Computed values

aniline adsorbed on Si(100)-(2×1), with one F on each dimer atom (not dissociated, surface concentration 0.85E14 cm-2) was studied in r²SCAN+rVV10 (remark: not checked against measurements), where its E_ads (negative for stable adsorption) equals -0.55 eV.

Within RPBE//rev-vdW-DF2, the CH2C(OH)CHCO adsorbate on Ru(0001) (remark: the same calculation in rev-vdW-DF2 missed its lab check) is found to have an adsorption energy (negative values indicate binding) of -1.74 eV and a formation energy referenced to gas-phase CH4, H2O and H2 of 5.77 eV.

atomic Cl adsorbed on hydroxylated anatase TiO2(001), with 4.7 terminal OH per nm² (surface concentration 0.78E14 cm-2) was studied in rev-vdW-DF2//r²SCAN+rVV10 (remark: not checked against measurements; the real surface's reconstruction is left out), where its E_ads (negative for stable adsorption) equals -0.72 eV and its E(adsorbate/surface) − E(surface) − ½E(Cl2) equals 0.70 eV.

acetic acid adsorbed on bare MgO(100) (coverage 0.71 per nm², intact) was studied in ωB97M-V//r²SCAN+rVV10 (remark: at best metastable, as a reacted form is lower in r2SCAN+rVV10), where its E_ads (negative for stable adsorption) equals -0.61 eV.

HfCl4 adsorbed on hydroxylated bixbyite Y2O3(111), with 3.1 bridging OH per nm² (coverage 0.52 per nm², intact) was studied in RPBE-D3//r²SCAN+rVV10 (remark: not checked against measurements; at best metastable, as a reacted form is lower in r2SCAN+rVV10; a bond of the surface opens), where its E_ads (negative for stable adsorption) equals -2.79 eV.

Within RPBE-D3//r²SCAN+rVV10, NMe3 adsorbed on amorphous Si3N4 with 4.3 NH2 and 4.3 NH per nm² (coverage 0.86 per nm², intact) (remark: not checked against measurements; one small patch, and a learned potential made the glass; the surface is metastable, as it has a lower form) is found to have an E_ads (negative for stable adsorption) of -0.56 eV.

Within HSE06-D3//r²SCAN+rVV10, SiH2(NEt2)2 adsorbed on amorphous Al2O3 with 7.2 OH per nm² (not dissociated, surface concentration 0.45E14 cm-2) (remark: not checked against measurements; one small patch, and a learned potential made the glass; the surface is metastable, as it has a lower form) is found to have an E_ads (negative for stable adsorption) of -1.35 eV.

Within optB88-vdW//rev-vdW-DF2, the Si-terminated C49-TiSi2(021) slab (cell edges a < c < b) with adsorbed SiBr4 (remark: the same calculation in rev-vdW-DF2 missed its lab check) is found to have an adsorption energy (negative values indicate binding) of -0.56 eV and a formation energy referenced to gas-phase HBr, SiH4 and H2 of -3.65 eV.

Within HSE06-D3//r²SCAN+rVV10, GaMe3 adsorbed on hydroxylated monoclinic HfO2(001), with 7.6 bridging OH per nm² (not dissociated, surface concentration 0.95E14 cm-2) (remark: not checked against measurements) is found to have an E_ads (negative for stable adsorption) of -1.24 eV.

NH3 on amorphous SiO2 carrying OSiMe3 and OH at 2.1 and 2.1 per nm², respectively (not dissociated, surface concentration 0.69E14 cm-2) was studied in RPBE-D3//r²SCAN+rVV10 (remark: not checked against measurements; distant slab atoms move, so it may depend on the cell's size; one small patch, and a learned potential made the glass; the surface is metastable, as it has a lower form), where its E_ads (negative for stable adsorption) equals -0.60 eV.

Within r²SCAN+rVV10, CF3 adsorbed on a bare CoSi2(111) slab with a Si-Co-Si surface trilayer (not dissociated, surface concentration 0.91E14 cm-2) (remark: not checked against measurements; at best metastable, as a reacted form is lower in r2SCAN+rVV10) is found to have an E_ads (negative for stable adsorption) of -2.20 eV.

H2O on fluorinated monoclinic ZrO2(-111) with 18.0 F/nm² (not dissociated, surface concentration 0.75E14 cm-2) was studied in RPA@PBEsol//r²SCAN+rVV10 (remark: not checked against measurements; the surface is metastable, as it has a lower form; a bond of the surface opens), where its E_ads (negative for stable adsorption) equals -1.02 eV.